gas-phase dissociation GeHMeCl2⁺ → GeHMeCl + Cl⁺ / ωB97M-V//ωB97X-D3(BJ) (remark: not checked against measurements) / dissociation energy at 0 K 6.61 eV
reaction AsCl2(NCO)⁺(g) → AsCl(NCO)⁺(g) + Cl(g) / ωB97M-V//ωB97X-D3(BJ) (remark: not checked against measurements) / dissociation energy at 0 K 1.26 eV
gas-phase reaction CClI3⁻ → CClI2 + I⁻ / ωB97M-V//ωB97X-D3(BJ) (remark: not checked against measurements) / dissociation energy at 0 K 0.50 eV
the gas-phase dissociation InEt(hmds)⁻ → In(hmds) + C2H5⁻, hmds: bis(trimethylsilyl)amido / ωB97M-V//ωB97X-D3(BJ) (remark: not checked against measurements) / dissociation energy at 0 K 2.70 eV
gas-phase reaction SnH2(NH2)2⁻ → SnH(NH2)2 + H⁻ / ωB97M-V//ωB97X-D3(BJ) (remark: not checked against measurements; the ion is at best metastable) / dissociation energy at 0 K 2.03 eV
the gas-phase dissociation SnS2⁻ → SnS⁻ + S / ωB97M-V//ωB97X-D3(BJ) (remark: not checked against measurements) / dissociation energy at 0 K 3.68 eV
gas-phase dissociation Ta(NtBu)(NEt2)⁻ → Ta(NEt2) + NtBu⁻ / ωB97M-V//ωB97X-D3(BJ) (remark: not checked against measurements) / dissociation energy at 0 K 6.24 eV
gas-phase dissociation WO2(NMe2)2⁺ → WO2(NMe2) + NMe2⁺ / ωB97M-V//ωB97X-D3(BJ) (remark: not checked against measurements; a ground state's spin is unsure; the ion is taken intact, though it has a lower isomer) / dissociation energy at 0 K 4.38 eV
gas-phase dissociation Al(iPr)Cl⁺ → AlCl + iPr⁺ / ωB97M-V//ωB97X-D3(BJ) (remark: not checked against measurements) / dissociation energy at 0 K 1.49 eV
the gas-phase dissociation B(vinyl)Cl2⁺ → B(vinyl)Cl + Cl⁺ / ωB97M-V//ωB97X-D3(BJ) (remark: not checked against measurements) / dissociation energy at 0 K 8.17 eV
the gas-phase dissociation SeO2(OH)2⁺ → SeO2(OH)⁺ + OH / ωB97M-V//ωB97X-D3(BJ) (remark: not checked against measurements) / dissociation energy at 0 K 1.93 eV
gas-phase fragmentation reaction [FeCl(CO)4]⁺ → [CO]⁺ + FeCl(CO)3 / ωB97M-V//ωB97X-D3(BJ) (remark: not checked against measurements; far from the other functionals; a ground state's spin is unsure) / dissociation energy at 0 K 7.15 eV
gas-phase dissociation HfCp(OMe)3⁻ → HfCp(OMe)2 + OCH3⁻ / ωB97M-V//ωB97X-D3(BJ) (remark: not checked against measurements; the ion is at best metastable) / dissociation energy at 0 K 2.56 eV
dissociation of gaseous ReO2(OH)⁺ into ReO(OH) and O⁺ / ωB97M-V//ωB97X-D3(BJ) (remark: not checked against measurements) / dissociation energy at 0 K 10.95 eV
reaction NClBr⁺(g) → NCl⁺(g) + Br(g) / ωB97M-V//ωB97X-D3(BJ) (remark: not checked against measurements) / dissociation energy at 0 K 2.38 eV
dissociation of gaseous SbOBr3⁺ into SbBr3 and O⁺ / ωB97M-V//ωB97X-D3(BJ) (remark: not checked against measurements) / dissociation energy at 0 K 6.35 eV
gas-phase dissociation Ga(NMe2)2⁺ → Ga(NMe2)⁺ + NMe2 / ωB97M-V//ωB97X-D3(BJ) (remark: not checked against measurements) / dissociation energy at 0 K 2.12 eV
the gas-phase dissociation Zr(GeH3)Cl3⁺ → ZrCl3 + GeH3⁺ / ωB97M-V//ωB97X-D3(BJ) (remark: not checked against measurements) / dissociation energy at 0 K 1.32 eV
the gas-phase dissociation SnHI3⁻ → SnI3⁻ + H / ωB97M-V//ωB97X-D3(BJ) (remark: not checked against measurements) / dissociation energy at 0 K 1.04 eV
gas-phase reaction SbF5⁻ → SbF4 + F⁻ / ωB97M-V//ωB97X-D3(BJ) (remark: not checked against measurements; unsure, as CCSD(T) disagrees) / dissociation energy at 0 K 4.06 eV
gas-phase dissociation InF3(SMe2)⁻ → InF2(SMe2)⁻ + F / ωB97M-V//ωB97X-D3(BJ) (remark: not checked against measurements) / dissociation energy at 0 K 3.50 eV
gas-phase dissociation n-C6H14⁺ → CH3CHCH2CH2CH2CH3⁺ + H, parent molecule: hexane / ωB97M-V//ωB97X-D3(BJ) (remark: not checked against measurements) / dissociation energy at 0 K 1.19 eV
the gas-phase dissociation SbMe2(NHMe)⁻ → SbMe2 + NHMe⁻ / ωB97M-V//ωB97X-D3(BJ) (remark: not checked against measurements; the ion is at best metastable) / dissociation energy at 0 K 1.37 eV
the gas-phase dissociation TiHCl2⁺ → TiHCl + Cl⁺ / ωB97M-V//ωB97X-D3(BJ) (remark: not checked against measurements; a ground state's spin is unsure) / dissociation energy at 0 K 8.74 eV